crystal & space group & theory & remark & ΔHf [eV atom⁻¹] \\
\hline
PbSiCSn & P3m1 & PBE & doubtful: it includes the strain energy of another functional's geometry & 0.46 \\
KMgHBr2 & Pmmm & MACE-MPA-0 (machine-learned potential) & - & -1.26 \\
GeScSbSe4 & I-4m2 & SevenNet-0 (machine-learned potential) & - & -0.65 \\
SiGe & P3m1 & PBE & doubtful: it includes the strain energy of another functional's geometry & 0.05 \\
WNb3Mo2C3 (tungsten niobium molybdenum carbide) & P3m1 & r2SCAN & - & -0.38 \\
ZrSi2O6 & C222 & PBE & doubtful: it includes the strain energy of another functional's geometry & -2.96 \\
HfTi5C2N2 & C2 & vdW-DF2 & - & -1.13 \\
Mn6Mg2CN & P4/mmm & PBE & - & -0.09 \\
InAlNSb & P3m1 & PET-MAD-S 1.6 (machine-learned potential) & - & -0.11 \\
Fe2CoPt & P4mm & PBEsol & - & -0.09 \\
Ba2SrZr3O9 (barium strontium zirconium oxide) & P-3m1 & PBEsol & doubtful: it includes the strain energy of another functional's geometry & -3.36 \\
CdPbSeTe & P3m1 & PBE & doubtful: it includes the strain energy of another functional's geometry & -0.41 \\
TiNi3Si3Ge & Pm & vdW-DF-cx & - & -0.37 \\
BiAlO3 (bismuth aluminum oxide) & P3m1 & PBE+D3(BJ) & - & -1.78 \\
Cd3Mg3SSe5 & P3m1 & WC & - & -0.92 \\
NbTiCSi & P4/mmm & MACE-MPA-0 (machine-learned potential) & - & -0.15 \\